Within PBEsol, a (11-20)-oriented PtCoGe surface [No. 156] (6.1 Å thick) is found to have a work function of 4.9 eV.

Within BLYP, a (001) thin film of Y₂PtSi (~7 Å thick, indexed on the ordered crystal's axes) is found to have a work function of 1.7 eV.

Within r²SCAN+SOC, a (110)-oriented MgGa₂ surface [No. 139] (8.6 Å thick) is found to have a work function of 3.8 eV.

Within GAM, a two-dimensional crystal of HfTaSe₂Te₂ [No. 8] (3 monolayers) (remark: doubtful) is found to have a work function of 4.2 eV.

Within optB86b-vdW, a (10-11)-oriented Pt₃Ag₂ surface [No. 166] (9.6 Å thick) is found to have a work function of 5.2 eV.

The (001) surface of NbNi4 [Imma] (6.1 Å film) was studied in HSE12, where its work function equals 4.3 eV.

a (110)-oriented Ag₃Cu₇ surface [No. 123] (8.0 Å thick) was studied in HSE06, where its work function equals 4.4 eV.

Within MS0, the (100) surface of CaPtAl [P4/nmm] (10.5 Å film) is found to have a work function of 3.5 eV.

a (100)-oriented LaRu₂SiAs surface [No. 107] (8.4 Å thick) was studied in PBEsol, where its work function equals 4.1 eV.

The (100) surface of In3B2PAs4 [Imm2] (7.6 Å film) was studied in r²SCAN+SOC, where its work function equals 4.5 eV.

Within PBEsol, a (001) thin film of Ru₂Co₃ (roughly 13 Å in thickness, a {110} face of the cubic parent, outermost ruthenium substituted with copper) is found to have a work function of 4.5 eV.

A (001) film of Ra2AuO3 (about 13 Å thick (on the ordered crystal's own axes)) was studied in TM, where its work function equals 1.3 eV.